First-principles data

Task: estimate the r2SCAN result for O-site Br in α-quartz SiO2 (P3221).
Answer: shortest Br–Si separation, defect charge +1 2.26 Å, displacement of Br from the lattice site in charge state +1 0.65 Å, shortest Br–Si separation, defect charge 0 2.15 Å, displacement of Br from the lattice site in charge state 0 0.61 Å, shortest Br–Si separation, defect charge -1 2.12 Å and displacement of Br from the lattice site in charge state -1 0.57 Å

Task: estimate the HSE06 result for an interstitial Cr atom in α-GeSe (remark: a lower state may be missing; less sure for a partly filled d or f shell; this method missed its lab check).
Answer: transition level ε(+/2+) measured from the VBM 0.59 eV, transition level ε(+/2+) measured down from the CBM 0.77 eV, transition level ε(0/+) measured from the VBM 1.15 eV and transition level ε(0/+) measured down from the CBM 0.21 eV

Task: estimate the ωB97M-V/C-PCM//B3LYP-D4 with no outer waters and a literature proton hydration energy result for the aqueous equilibrium [WO2(H2PO4)(OH)(H2O)2] ⇌ [WO2(HPO4)(OH)(H2O)2]⁻ + H⁺ (ligand, in any protonation state: phosphate) (remark: the same calculation in ωB97M-V/SMD missed its lab check).
Answer: pK_a at 25 °C -2.0

Task: estimate the r²SCAN on HSE06 geometries result for an oxygen divacancy in A-type La2O3 (charge -2, spin 1, on the O site with 6 La at a mean 2.73 Å and the O site with 4 La at a mean 2.39 Å, about Cs symmetry, nucleus: La with 6 O at 2.35 to 2.77 Å, 3.74 Å from the atom with the most spin).
Answer: spin-up minus spin-down electron count in the atom's Voronoi cell 0.125 electrons

Q: What does rev-vdW-DF2 give for SiHF2 adsorbed on the W(110) surface?
A: The net QTAIM charge on the adsorbate is -0.59 e, the work function change upon adsorption at one adsorbate per 1.14 nm² is 0.35 eV and the wavenumber of the stiffest harmonic adsorbate mode is 1590 cm-1.

Task: estimate the optB88-vdW//rev-vdW-DF2 result for the dissociation of adsorbed Al(CH3)3 into adsorbed Al(CH3)2 and CH3 on Al-terminated θ-CuAl2(001) with 1.6 preadsorbed acetylacetonate ligands per nm² (1.83 nm² cell, acac: acetylacetonate) (remark: the same calculation in rev-vdW-DF2 missed its lab check on clean surfaces' barriers).
Answer: ETS − E(gas-phase reactant) -0.72 eV

Q: What does LC-ωPBE-D3(BJ)/SMD//B3LYP-D4 give for the cleavage of the Ga–P bond by HCl in water for the Ga(OH)2(H2O)-PH2 cluster model of GaP (3 additional explicit water molecules, 1 M preassociated etchant, incoming ligand binds to the metal first) (remark: this method missed its lab check; includes the metal's uptake of water; the metal may hold too few waters)?
A: The free energy of the pre-reaction complex with respect to the isolated reactants at 25 °C is -25.5 kJ/mol, the ΔG of the first intermediate (bond unbroken, new non-aqua ligand on the metal) vs. separated reactants at 25 °C is -56.4 kJ/mol, the Gibbs free energy change from the isolated reactants to the second transition state (involving 3 H transfers) at 25 °C is 4.8 kJ/mol, the ΔG(separated reactants → Int2) at 25 °C, with the bond still intact and a new ligand other than water on the metal is -38.5 kJ/mol and the product-complex free energy at 25 °C, referenced to the free reactants is -43.9 kJ/mol.

Task: estimate the ωB97M-V//ωB97X-D3(BJ) result for the gas-phase ion-pair formation e⁻ + Mo(EtCp)(CO)(NO) → Mo(EtCp)(CO)⁺ + NO⁻ + e⁻ (remark: not checked against measurements).
Answer: Eth (thermochemical, 0 K) 9.07 eV

Q: What does PBEsol ΔSCF on r²SCAN+rVV10 geometries give for an N atom (bonded to 2 C and Zr, and to Ir of the surface; one of 2 alike) of intact adsorbed Zr(NMe2)4 on (111) surface of iridium with 25% of its fcc hollows occupied by oxygen in a 2×2 superstructure (adsorbed at a surface density of 0.98 × 10¹⁴ per cm²) (remark: not checked against measurements)?
A: The shift in nitrogen 1s binding energy from that of nitrogen bonded to 2 C and Zr in gaseous tetrakis(dimethylamino)zirconium, after addition of the adsorbate-free surface's work function is 0.70 eV.

Task: estimate the r²SCAN+rVV10 result for one H2O molecule in a-SiN:H ([H] = 20 at.%, cell composition Si44N62H26) (remark: not checked against measurements; the glass is a bond-switching model; for the intact gas, which may also react with the glass).
Answer: E_sol (most stable site, vs. free gas, < 0 if bound, median of 5 cells) -0.71 eV and energy of solution from the free gas into the most stable site, zero-point energy included (negative if bound, median of 5 simulation cells) -0.63 eV

Task: estimate the HISS result for defect complex of an oxygen vacancy and an added nitrogen atom near the a-Al2O3/a-InGa3Zn2O8 heterointerface (0.3 angstroms inside the InGa3Zn2O8 (amorphous) from interface 1) (remark: one site in one model; not checked against measurements).
Answer: N binding energy at fixed charge state q = +1 (free-atom reference, positive = bound) 3.49 eV, N binding energy at fixed charge state q = 0 (free-atom reference, positive = bound) 3.51 eV and binding energy Eb referenced to an isolated N atom, positive for a bound state, for the Fermi level at the conduction band minimum of amorphous InGa3Zn2O8 4.14 eV

Task: estimate the r²SCAN+rVV10 result for hydroxylated β-Ga2O3(010), with 5.8 terminal OH and 5.8 bridging OH per nm², after adsorbing 4.4 HF per nm² (1.37 nm² cell) (remark: from a provisional projection).
Answer: mean F-Ga ICOHP for added fluorine bonded to 1 Ga -5.22 eV and ICOBI bond index of the F–Ga bonds, averaged over added F with Ga coordination number 1 0.43